First-principles data

1. F5SrTl in #15: r2SCAN meta-GGA electron effective mass perpendicular to the bc plane 0.73 m0, electron effective mass along the c axis 0.78 m0, electron effective mass along b 0.83 m0
2. Cr3Na3Se8Si in #166: r²SCAN shifted to the HSE06 gap refractive index extrapolated to infinite wavelength 2.80, ion-clamped dielectric constant 7.82, refractive index at a wavelength of 589 nm 3.43, Δn (long-wavelength limit) 0.395, birefringence value (Δn) at λ = 589 nm 0.804, E_onset (direct absorption, α = 1/μm) 1.52 eV
3. HfMnRh4Zn2 in #123: r2SCAN meta-GGA enthalpy of formation -0.70 eV/atom
4. CaCo2N2 in #140: r2SCAN meta-GGA color coordinate L* 72, CIELAB a* 0.00, yellowness (b*) -5, C* (CIELAB color) 5
5. K5CoPoO2 in P4/mmm: r²SCAN+rVV10 3p-projected electron count per K site in the occupied bands 6.0, band center ε_3p − E_VBM of occupied K states -14.91 eV, 3d-projected electron count per Co site in the occupied bands 7.5, band center ε_3d − E_VBM of occupied Co states -1.80 eV, 6p-projected electron count per Po site in the occupied bands 5.3, band center ε_6p − E_VBM of occupied Po states -2.07 eV
6. CrN3Ra in #11: r2SCAN meta-GGA worst-axis resistivity scaling figure of merit ρ0 × λ 219 ×10⁻¹⁶ Ω m², transport spin polarization 100 %
7. CsP2S4ScSe3 in #5: HSE06 hybrid DFT calculated band gap Eg 2.69 eV
8. Ag5Ca2Zn4 in #69: r2SCAN meta-GGA cell volume per atom 20.2 A^3/atom
9. Ga2Ni6Sm3 in #229: r2SCAN meta-GGA Bader volume averaged over Sm sites 19.6 Å^3, Bader volume averaged over Ni sites 14.1 Å^3, Bader volume averaged over Ga sites 16.8 Å^3
10. C10H11Cl4GaN2 in #36: r²SCAN+rVV10 H–C nearest-neighbor distance 1.08 angstrom, N–H nearest-neighbor distance 1.09 angstrom, N–C nearest-neighbor distance 1.34 angstrom, Ga–Cl nearest-neighbor distance 2.18 angstrom
11. Ag5Ga6Mg in #12: r2SCAN meta-GGA cell volume per atom 17.4 A^3/atom
12. AuCuO4Zn in #74: r2SCAN meta-GGA m*_DOS (electrons) 5.3 m0, effective conduction band density of states (300 K) 3.1e+20 cm⁻³, energy separation to the next conduction band 0.00 eV, mh* 3.3 m0, valence-band density-of-states effective mass 7.8 m0, valence band effective density of states Nv at 300 K 5.4e+20 cm⁻³
13. LaNiOs in #74: r2SCAN meta-GGA magnetic moment at the Ni site 0.11 Bohr magnetons
14. YPoBr in Pmmn: r²SCAN shifted to the HSE06 gap + spin-orbit coupling calculated absorption edge offset above Eg 0.88 eV, E_onset (direct absorption, α = 10/μm) 2.25 eV, absorption coefficient at 589 nm from direct transitions 4.3 per μm, ideal solar cell efficiency η (thickness L = 0.5 μm, direct absorption) 11.7 %
15. Ta2MoSe6 in C2/m: r²SCAN+rVV10 mean Bader charge on tantalum atoms 1.76 e, mean Bader charge on molybdenum atoms 0.89 e, mean Bader charge on selenium atoms -0.73 e
16. HfI6V in #162: r²SCAN+U+rVV10 mean Bader charge on hafnium atoms 2.05 e, mean Bader charge on vanadium atoms 1.22 e, mean Bader charge on iodine atoms -0.54 e
17. Ga12MgZn7 in #148: r2SCAN meta-GGA worst-axis resistivity scaling figure of merit ρ0 × λ 13.0 ×10⁻¹⁶ Ω m²
18. CaGdNi2P2 in #194: r2SCAN meta-GGA Vzz at the Ca nucleus -1.20 ×10²¹ V/m², Ca quadrupolar asymmetry parameter ηQ 0.00, absolute value of the nuclear quadrupole coupling constant of calcium 1.19 MHz, maximum calcium nuclear quadrupole resonance (NQR) frequency 0.254 MHz, Vzz at the Gd nucleus -5.43 ×10²¹ V/m², Gd quadrupolar asymmetry parameter ηQ 0.00
19. Ni2Sr3Zn4 in #12: r2SCAN meta-GGA electronic DOS at the Fermi energy 0.54 per eV per atom
20. NS3Y3 in #62: r2SCAN meta-GGA m*_DOS (electrons) 0.68 m0, effective conduction band density of states (300 K) 1.4e+19 cm⁻³, energy separation to the next conduction band 0.26 eV, mh* 1.4 m0, valence-band density-of-states effective mass 1.8 m0, valence band effective density of states Nv at 300 K 6.3e+19 cm⁻³
21. BiMg2Sn in #63: r²SCAN+rVV10 enthalpy of formation -0.11 eV/atom
22. HfO4Zr in #14: HSE06 hybrid DFT calculated minimum direct band gap 5.37 eV, calculated Eg^SOC 5.36 eV, calculated minimum direct band gap with spin-orbit coupling 5.36 eV
23. CaPt3P in P4mm: r2SCAN meta-GGA modulus of rigidity (G) 59.6 GPa, modulus of elasticity in tension 159 GPa, Poisson's ratio σ 0.33, theoretical density 12.5 g/cm3, bulk modulus B 155 GPa, AU 0.15
24. MnAs3O9 in C2221: r²SCAN+U electron band mass 1.10 m0